Computed values

DFT-LDA gives lithium aluminum bromide (LiAlBr4) in Cmmm a calculated E_g (direct) of 2.109 eV. HSE06@PBE gives Al2Ga2PAs3 in Cm (uniaxial strain ε = +2% along [100]) a calculated E_g (direct) of 1.795 eV.